{"formula": "NbFeGe2", "sg": "Pmmn", "case": "spins parallel", "xc": "DFT (r2SCAN)", "net magnetic moment μ [Bohr magnetons per atom]": 0.7}
{"formula": "CuCoIrW", "sg": "F-43m", "xc": "WC", "remark": "doubtful", "net magnetic moment μ [Bohr magnetons per atom]": 0.3}
{"formula": "Ti4CrN4", "sg": "I4/m", "case": "+2.4% biaxial strain in the (001) plane", "xc": "hybrid DFT (HSE06)", "net magnetic moment μ [Bohr magnetons per atom]": 0.3}
{"formula": "VNaCs2ClF5", "sg": "I4mm", "case": "spins alternating (110) planes", "xc": "HSEsol", "net magnetic moment μ [Bohr magnetons per atom]": 0.0}
{"formula": "ZnAgCr4Se8", "sg": "F-43m", "xc": "DFT (r2SCAN)", "net magnetic moment μ [Bohr magnetons per atom]": 0.8}
{"formula": "Co4La2SiGeN2", "sg": "Amm2", "case": "spins ferromagnetic", "xc": "DFT (r2SCAN)", "net magnetic moment μ [Bohr magnetons per atom]": 0.5}
{"formula": "CoPd", "sg": "P4/mmm", "xc": "DFT (LDA)", "net magnetic moment μ [Bohr magnetons per atom]": 1.1, "experiment": "CoPd (Fm-3m): saturation moment per atom = 1.16 μB (extrapolated to 0 K and infinite field, magnetic induction)"}
{"formula": "VAl2Fe", "sg": "I4/mmm", "xc": "DFT (r2SCAN)", "net magnetic moment μ [Bohr magnetons per atom]": 0.9}
{"formula": "Hf3VS4Te4", "sg": "P3m1", "xc": "rMS-RPBEl", "net magnetic moment μ [Bohr magnetons per atom]": 0.1}
{"formula": "Pd5MnMg4", "sg": "P4/mmm", "xc": "MS-B86bl", "remark": "not the ground state", "net magnetic moment μ [Bohr magnetons per atom]": 0.5}
{"formula": "CrMn2GeS6", "sg": "R3", "xc": "GAM", "net magnetic moment μ [Bohr magnetons per atom]": 1.1}
{"formula": "In4MnPd5", "sg": "P4/mmm", "xc": "hybrid DFT (HSE06)", "remark": "not the ground state", "net magnetic moment μ [Bohr magnetons per atom]": 0.5}
{"formula": "Cu3Co", "sg": "Cmcm", "case": "spins up-up-down-down", "xc": "DFT (LDA)", "net magnetic moment μ [Bohr magnetons per atom]": 0.0}
{"formula": "B20 CrGe", "sg": "P213", "case": "-0.75% uniaxial strain along [111]", "xc": "hybrid DFT (HSE06)", "remark": "doubtful: the cell isn't fully relaxed", "net magnetic moment μ [Bohr magnetons per atom]": 1.2}
{"formula": "FeMnS2", "sg": "P-4m2", "case": "-1.5% biaxial strain in the (001) plane, other dimensions held", "xc": "rev-vdW-DF2+SOC", "remark": "not the ground state; doubtful", "net magnetic moment μ [Bohr magnetons per atom]": 0.3}
{"formula": "MoP2", "sg": "Pa-3", "xc": "DFT (PBEsol)", "net magnetic moment μ [Bohr magnetons per atom]": 0.6}
{"formula": "PtCo4Mn", "sg": "P2/m", "xc": "DFT (PBEsol)", "net magnetic moment μ [Bohr magnetons per atom]": 1.6}
{"formula": "GaCoFeV", "sg": "P4_222", "xc": "DFT (PBEsol)", "net magnetic moment μ [Bohr magnetons per atom]": 0.2}
{"formula": "Ni5Pd4CoFe", "sg": "Cm", "xc": "BEEF-vdW", "net magnetic moment μ [Bohr magnetons per atom]": 0.8}
{"formula": "Heusler SnCo2Mn", "xc": "OFR2", "net magnetic moment μ [Bohr magnetons per atom]": 1.3, "experiment": "saturation moment per atom = 1.27 μB"}
{"formula": "Co10Cu2MoW3", "sg": "P4/mmm", "xc": "DFT (PBEsol)", "net magnetic moment μ [Bohr magnetons per atom]": 0.1}
{"formula": "CsRb3Gd4O8", "sg": "R-3m", "xc": "DFT (r2SCAN)", "net magnetic moment μ [Bohr magnetons per atom]": 1.8}
{"formula": "Ni3Co5", "sg": "Cmmm", "xc": "DFT (r2SCAN)", "net magnetic moment μ [Bohr magnetons per atom]": 1.4}
{"formula": "Co2Na5S4Br", "sg": "I4mm", "xc": "optPBE-vdW", "net magnetic moment μ [Bohr magnetons per atom]": 0.0}
{"formula": "Cu5PtCo", "sg": "Cm", "case": "-1% biaxial strain in the (001) plane", "xc": "vdW-DF-cx", "net magnetic moment μ [Bohr magnetons per atom]": 0.2}
{"formula": "Al3Cu8CoTi4", "sg": "P4/mmm", "case": "at 16 GPa", "xc": "r2SCAN+rVV10", "net magnetic moment μ [Bohr magnetons per atom]": 0.3}
{"formula": "VCr2CdO6", "sg": "R3", "case": "R3 order with 75% unlike pairs", "xc": "DFT (PBEsol)", "net magnetic moment μ [Bohr magnetons per atom]": 0.7}
{"formula": "CrCuRb2Cl6", "sg": "P-3m1", "case": "spins parallel", "xc": "DFT (LDA)", "net magnetic moment μ [Bohr magnetons per atom]": 0.3}
{"formula": "C14H24N2NiO15P4", "sg": "C2/c", "case": "at 0.5 GPa", "xc": "DFT (LDA)", "net magnetic moment μ [Bohr magnetons per atom]": 0.0}
{"formula": "Pt3CoLa2Ge4", "sg": "P-4m2", "case": "spins alternating (001) planes", "xc": "DFT (PBEsol)", "net magnetic moment μ [Bohr magnetons per atom]": 0.0}
{"formula": "Fe3MnHf4", "sg": "P4/mmm", "case": "at 8 GPa", "xc": "DFT (PBEsol)", "net magnetic moment μ [Bohr magnetons per atom]": 0.0}
{"formula": "RuK4O4", "sg": "C2/m", "xc": "DFT (r2SCAN)", "net magnetic moment μ [Bohr magnetons per atom]": 0.2}